gaseous LaCl2(NHtBu), name: (tert-butylamido)dichlorolanthanum / B2GP-PLYP-D3(BJ)//ωB97X-D3(BJ) (remark: not checked against measurements) / vertical ionization energy 8.59 eV / adiabatic ionization energy (the cation is rearranged) 7.80 eV / vertical electron affinity 0.87 eV / adiabatic electron affinity 0.98 eV / anion vertical detachment energy 1.07 eV
AlN(0001), with three F for every four top Al atoms, after replacing 6.0 N per nm² by 3 F each, reaction N(surface) + 3 HF(g) → 3 F(surface) + NH3(g), 1.00 nm² cell / (RPA+rSE)@PBEsol//r²SCAN+rVV10 (remark: not checked against measurements; a rebuilt layer, which a real surface needn't reach; the polar slab has an unscreened field) / mean reaction energy (from zero up to this coverage) -4.32 eV
CaF2 [Fm-3m], Na on Ca's site next to Y on Ca's site, charge 0, atom: F with 1 Y at 2.23 Å, 2 Ca at 2.36 to 2.37 Å and 1 Na at 2.52 Å, 2.2 Å from the defect / HSE06 ΔSCF on r²SCAN geometries (remark: such values missed their lab check, which had only other elements) / core-level F 1s binding-energy shift (relative to the perfect crystal) 0.20 eV
F on N's site with added H near the interface of SiO2 on the polar faces of GaN, d = 3.2 Å into GaN, interface 1: Ga-polar GaN(0001)/SiO2 / hybrid DFT (HSE06) (remark: one site in one model; an unsure charge correction; its depth differs with its charge; not checked against measurements) / binding energy (positive if bound) relative to a free H atom (Fermi level at the VBM of GaN) 3.13 eV
pristine Ir(111), band of the antisymmetric deformation of CH3 bonded to N (the higher in wavenumber of 2 such; 2 modes per cell) at the reacting site before the step SiMe3* → SiMe2* + Me* (earlier: SiMe3(NMe2) dissociates at its bond to NMe2), cell area 1.0 nm² / rev-vdW-DF2 (remark: such values missed their lab check in r2SCAN+rVV10) / harmonic wavenumber (intensity-weighted mean) 1423 cm-1
bare Mo(110) surface, surface Mo atom (bonded to 10 Mo, and to Cl of the adsorbate; level with the adsorbate-free surface's top heavy atom; one of 2 alike) beside intact adsorbed AlMeCl2, adsorbed at a surface density of 0.89 × 10¹⁴ per cm² / PBEsol ΔSCF on r²SCAN+rVV10 geometries (remark: its lab check passed, but had no case like this; at best metastable, as a reacted form is lower) / core-level Mo 3d5/2 binding energy (from the Fermi level, calibrated to one measured line) 227.74 eV / core-level Mo 3d5/2 binding-energy shift (relative to the substrate's own line) -0.15 eV
gaseous PI3, name: phosphorus triiodide / G0W0@ωB97X-D3(BJ)//ωB97X-D3(BJ) (remark: not checked against measurements) / binding energy of occupied level 8 (counted from the highest, with levels of like energy grouped) 21.5 eV / binding energy of occupied level 9 (counted from the highest, with levels of like energy grouped) 23.4 eV
Cu_Ni substitutional defect at the Σ5 (310)[001] symmetric tilt GB in NiSi2 (fluorite), 0.92 nm² per solute atom / DFT-PBEsol (remark: not checked against measurements; the fracture surfaces are metastable; the cut leaves faces that lie above the crystal's plain ones) / Rice-Wang change in the work of separation per solute atom (negative if embrittling) (solute left where the cleavage finds it) 0.11 eV